Ba1 Co1 O8 V2 [P-3]; HSE06; magnetic moment per atom 0.08 μB per atom
Ba1 Cr1 S2 [P4/nmm], (100) surface plane, 9.1 Å thick film; PBEsol; magnetic moment per atom 1.00 μB per atom
FeSO4 [Pmn21], (100) surface, 8.9 Å film; HISS (remark: not the ground state); magnetic moment per atom 0.67 μB per atom
Ag1 Ce1 Si2 [Cmcm], (001) surface plane, 8.3 Å thick film; r2SCAN; magnetic moment per atom 0.21 μB per atom
Au1 Ni4 [C2/m]; r2SCAN; magnetic moment per atom 0.57 μB per atom
ZrCoC [P-62m], (10-10) surface, 5.1 Å film; r2SCAN+rVV10; magnetic moment per atom 0.32 μB per atom
Fe3 Si1 W2 [P63/mmc], (10-10) surface plane, 4.1 Å thick film; HSE06; magnetic moment per atom 1.32 μB per atom
As1 Gd1 O1 Zn1 [P4/nmm], (100) surface plane, 5.9 Å thick film; PBEsol+SOC; magnetic moment per atom 1.74 μB per atom
Fe1 I1 O6 Rb1 [P312], (11-20) surface plane, 5.0 Å thick film; r2SCAN+rVV10; magnetic moment per atom 0.44 μB per atom
PtNi4 [I4/m], (110) surface, 4.0 Å film; PBEsol; magnetic moment per atom 0.68 μB per atom
Ag1 Cr1 Sr1 Te3 [P21/m], (010) surface plane, 8.4 Å thick film; optB88-vdW; magnetic moment per atom 0.50 μB per atom
ScMnGe [I4/mmm], (001) surface, 13.4 Å film; HSE06 (remark: doubtful: the cells may be in different spin or electronic states, so their differences needn't come from the stated change); magnetic moment per atom 1.19 μB per atom
vanadium(III) oxyfluoride [P41212]; HSE12; magnetic moment per atom 0.67 μB per atom
Ga2 Mn2 Sn1, film with its surfaces parallel to the (0001) planes, slab thickness of about 15 Å, surface indexed in the ordered cell; vdW-DF2; magnetic moment per atom 0.92 μB per atom
Co6BSn2 [Fm-3m], (111) surface, 12.9 Å film; HSE06; magnetic moment per atom 1.15 μB per atom
Co2 Pt1 Si2 [P4/mbm], (100) surface plane, 9.9 Å thick film; HSE06; magnetic moment per atom 0.43 μB per atom
silver nickelate, film with its surfaces parallel to the (001) planes, ≈7-Å-thick layer with the outermost Ag substituted by Au, indices in the ordered crystal's lattice basis; r2SCAN; magnetic moment per atom 0.28 μB per atom
Co1 Ir1 La1 O6 [P312], (11-20) surface plane, 5.0 Å thick film; r2SCAN+rVV10; magnetic moment per atom 0.56 μB per atom
Ag1 S8 V4 [I-4m2], (001) surface plane, 4.8 Å thick film; r2SCAN+D3(BJ); magnetic moment per atom 0.38 μB per atom
Hf2 S4 Te2 V1 [C2/m], 2D form, 2L; HISS; magnetic moment per atom 0.20 μB per atom
Cl6 K2 Pu1 [C2/m], (110) surface plane, 11.7 Å thick film; TASK; magnetic moment per atom 0.44 μB per atom
Co1 Ni4 Pd3 [I4/mmm], (100) surface plane, 7.4 Å thick film; HSE06 (remark: doubtful: the cells may be in different spin or electronic states, so their differences needn't come from the stated change); magnetic moment per atom 0.86 μB per atom
Ni2 Pt1 [I41/amd], (001) surface plane, 11.0 Å thick film; r2SCAN; magnetic moment per atom 0.70 μB per atom
Fr2MoOCl5 [I4mm], (100) surface, 7.3 Å film; HSE06; magnetic moment per atom 0.11 μB per atom
Ni1 O4 Ta1 [I41md], (110) surface plane, 4.6 Å thick film; r2SCAN+rVV10; magnetic moment per atom 0.17 μB per atom
Al3 Fe1 Rh2 [P4/mmm], (110) surface plane, 6.2 Å thick film; r2SCAN; magnetic moment per atom 0.35 μB per atom
Cl4 F2 K1 Re1 [I4/mmm]; TM; magnetic moment per atom 0.25 μB per atom
Ge1 Mn6 Si1 [Pm-3]; HISS (remark: doubtful: the result may owe much to the strain of another method's geometry); magnetic moment per atom 2.81 μB per atom
Ag3 Co1 Cu2 [C2/m]; HSE06; magnetic moment per atom 0.32 μB per atom
O3 V1 Zn1 [P-1], (001) surface plane, 10.0 Å thick film; MS1; magnetic moment per atom 0.20 μB per atom
Cr1 Pt5 [P4/mmm], (110) surface plane, 7.7 Å thick film; r2SCAN; magnetic moment per atom 0.48 μB per atom
Co8 Fe2 Ni5 Pd1 [Cm]; BEEF-vdW; magnetic moment per atom 1.39 μB per atom